DFT results

LuSeAt in Pmmn by r²SCAN+rVV10 -> electron effective mass 0.76 m_0
NbRhIn in No. 71 by r²SCAN -> zz component of the Nb electric-field-gradient tensor in its principal axis system -2.09 ×10²¹ V/m², asymmetry parameter of the electric field gradient at Nb 0.78, magnitude of C<sub>Q</sub>(Nb) 16.2 MHz, highest Nb NQR frequency 2.55 MHz, zz component of the Rh electric-field-gradient tensor in its principal axis system -3.58 ×10²¹ V/m², asymmetry parameter of the electric field gradient at Rh 0.99
Gd<sub>2</sub>Zn<sub>6</sub>Ge<sub>3</sub> in No. 189 by r²SCAN -> 4s-projected electron count per Ge site in the occupied bands 1.5, DOS-weighted average of E − E<sub>F</sub> over occupied Ge 4s states -9.45 eV, 4p-projected electron count per Ge site in the occupied bands 3.7, DOS-weighted average of E − E<sub>F</sub> over occupied Ge 4p states -3.44 eV
LaCuW<sub>2</sub>O<sub>8</sub> in No. 2 by r²SCAN -> 5d-projected electron count per La site in the occupied bands 1.0, occupied La 5d band center relative to the valence band maximum -5.11 eV, 4f-projected electron count per La site in the occupied bands 0.2, occupied La 4f band center relative to the valence band maximum -3.96 eV, 3d-projected electron count per Cu site in the occupied bands 9.6, occupied Cu 3d band center relative to the valence band maximum -0.74 eV
ThFe<sub>2</sub>Si<sub>2</sub> in No. 139 by r²SCAN -> (ρλ)_max (worst transport axis) 30.2 ×10⁻¹⁶ Ω m²
Cs<sub>2</sub>EuNb<sub>6</sub>Br<sub>18</sub> in No. 148 by r²SCAN+rVV10 -> occupied Nb 4d band center relative to the valence band maximum -3.72 eV, 4p-projected electron count per Br site in the occupied bands 5.3, occupied Br 4p band center relative to the valence band maximum -4.64 eV
Mg5Rh6Bi in Cmmm by r²SCAN -> bare Drude plasma energy 5.13 eV, smallest principal value of unscreened ħω_p 5.06 eV, energy of the lowest-lying plasmon 16.70 eV, plasmonic quality factor −ε<sub>1</sub>/ε<sub>2</sub> at 633 nm 0.23, solar absorptance α<sub>s</sub> (opaque) 40 %, visible transmittance T<sub>vis</sub> at a film thickness of 10 nm 28 %
K2Cu2HfSe4 in C2/m by HSE -> calculated minimum vertical gap between the valence and conduction bands 0.66 eV, calculated band gap with SOC 0.65 eV, calculated minimum direct band gap with spin-orbit coupling 0.65 eV
Rh5Zn2SnB2 in P4/mbm by r²SCAN -> rhodium 4d density of states at the Fermi energy per eV per rhodium atom 0.32, zinc 3d density of states at the Fermi energy per eV per zinc atom 0.004, tin 5s density of states at the Fermi energy per eV per tin atom 0.005, tin 5p density of states at the Fermi energy per eV per tin atom 0.14, boron 2p density of states at the Fermi energy per eV per boron atom 0.10
Pd<sub>6</sub>Cu<sub>5</sub>Al in No. 65 by r²SCAN -> mean Bader basin volume V<sub>Bader</sub> of Pd 16.5 Å^3, mean Bader basin volume V<sub>Bader</sub> of Cu 11.0 Å^3, mean Bader basin volume V<sub>Bader</sub> of Al 5.8 Å^3
CrPd<sub>12</sub>Pt<sub>3</sub> in No. 123 by r²SCAN -> average Cr Bader charge 1.05 e, average Pd Bader charge -0.03 e, average Pt Bader charge -0.23 e
Na<sub>5</sub>CoO<sub>2</sub>Se in No. 123 by r²SCAN -> volume 19.1 Å^3/atom
La<sub>2</sub>YIr<sub>9</sub> in No. 166 by r²SCAN -> volume 18.2 Å^3/atom
Mg2ZrRh3 in P-3m1 by r²SCAN -> average Mg Bader charge 1.58 e, average Zr Bader charge 1.65 e, average Rh Bader charge -1.60 e
Li3Ce3HfS8 in R-3m by r²SCAN -> volume 23.1 Å^3/atom
TlCoPaSe<sub>3</sub> in No. 63 by r²SCAN+rVV10 -> mean Bader basin volume V<sub>Bader</sub> of Tl 29.0 Å^3, mean Bader basin volume V<sub>Bader</sub> of Co 14.2 Å^3, mean Bader basin volume V<sub>Bader</sub> of Pa 20.1 Å^3, mean Bader basin volume V<sub>Bader</sub> of Se 29.3 Å^3
LaY3Se4 in Pm-3m by r²SCAN+rVV10 -> bare Drude plasma energy 6.01 eV, energy of the lowest-lying plasmon 2.73 eV, energy width of the transparent range above the plasmon 0.00 eV, plasmonic quality factor −ε<sub>1</sub>/ε<sub>2</sub> at 633 nm 1.7, solar absorptance α<sub>s</sub> (opaque) 33 %, visible transmittance T<sub>vis</sub> at a film thickness of 10 nm 75 %
CaNiRu in No. 74 by r²SCAN -> mean Bader basin volume V<sub>Bader</sub> of Ca 12.5 Å^3, mean Bader basin volume V<sub>Bader</sub> of Ni 16.3 Å^3, mean Bader basin volume V<sub>Bader</sub> of Ru 20.8 Å^3
TlGeVTe<sub>3</sub> in No. 11 by r²SCAN+rVV10 -> plasma frequency ω<sub>p</sub> 0.47 eV, RMS Fermi velocity 1.67 ×10⁵ m/s, interconnect figure of merit ρλ 490 ×10⁻¹⁶ Ω m², lowest Drude plasma frequency 0.25 eV, plasma frequency along the direction where it is highest 0.62 eV, product of resistivity and electron mean free path along the most favourable axis 346 ×10⁻¹⁶ Ω m²
TlTcBr6 in C2/m by r²SCAN+SOC -> magnetocrystalline anisotropy constant 0.22 MJ/m³, anisotropy energy E<sub>ani</sub> 0.33 meV per magnetic atom
Rb2CaPaSe4 in P2/m by r²SCAN+rVV10 shifted to the HSE06 gap -> refractive index n for 589 nm light polarised at 36° to the c axis 2.13, refractive index n along [010] at λ = 589 nm 2.24, refractive index for 589 nm light polarised at an angle of 18° to the a-axis 2.27
CuMnO2 in C2/m by r²SCAN+U -> magnitude of C<sub>Q</sub>(Mn) 19.6 MHz, highest Mn NQR frequency 5.78 MHz, zz component of the O electric-field-gradient tensor in its principal axis system -3.50 ×10²¹ V/m², asymmetry parameter of the electric field gradient at O 0.77, magnitude of C<sub>Q</sub>(O) 2.17 MHz, highest O NQR frequency 0.596 MHz
CsTmSiS4 in P212121 by r²SCAN+rVV10 (remark: 4f levels left out) -> energy above the convex hull 0.0 meV atom⁻¹, density 4.20 g/cm^3 [experiment: CsTmSiS4 (phase not stated): density 4.12 g/cm³ (X-ray density, orthorhombic)]
C<sub>7</sub>H<sub>5</sub>MgNO<sub>5</sub> in No. 14 by r²SCAN+rVV10 -> mean Bader basin volume V<sub>Bader</sub> of N 13.3 Å^3, mean Bader basin volume V<sub>Bader</sub> of H 4.2 Å^3, mean Bader basin volume V<sub>Bader</sub> of Mg 4.7 Å^3, mean Bader basin volume V<sub>Bader</sub> of C 8.4 Å^3, mean Bader basin volume V<sub>Bader</sub> of O 16.8 Å^3
Tl3Ba2UTe6 in C2/m by r²SCAN+rVV10 -> formation energy from the elements -1.07 eV atom⁻¹
WMo<sub>2</sub>NiB<sub>3</sub> in No. 63 by r²SCAN -> average W Bader charge 0.89 e, average Mo Bader charge 0.81 e, average Ni Bader charge -0.27 e, average B Bader charge -0.75 e
Rh<sub>3</sub>Pt in No. 12 by r²SCAN -> volume-specific absorption cross-section σ<sub>abs</sub>/V of a small sphere in H₂O (400–700 nm) 6.7 μm²/μm³, volume-specific absorption cross-section σ<sub>abs</sub>/V of a small sphere in H₂O (700–1350 nm) 1.4 μm²/μm³
Sc<sub>3</sub>RhGa<sub>3</sub>Ge<sub>2</sub> in No. 189 by r²SCAN -> stiffness coefficient c<sub>11</sub> 189 GPa, stiffness coefficient c<sub>12</sub> 62.8 GPa, stiffness coefficient c<sub>13</sub> 73.1 GPa, stiffness coefficient c<sub>33</sub> 206 GPa, stiffness coefficient c<sub>44</sub> 89.9 GPa
In<sub>2</sub>AlCrTe<sub>6</sub> in No. 15 by r²SCAN+rVV10 -> mean Bader basin volume V<sub>Bader</sub> of In 24.3 Å^3, mean Bader basin volume V<sub>Bader</sub> of Al 7.5 Å^3, mean Bader basin volume V<sub>Bader</sub> of Cr 13.1 Å^3, mean Bader basin volume V<sub>Bader</sub> of Te 39.4 Å^3
LaY3Sc in C2/c by r²SCAN -> total magnetic moment per atom 0.00 μB/atom
BaAgSi<sub>2</sub> in No. 63 by r²SCAN -> average Ba Bader charge 1.23 e, average Ag Bader charge -0.28 e, average Si Bader charge -0.47 e
Y4ZrSb5 in I4/mmm by r²SCAN+rVV10 -> volume 28.4 Å^3/atom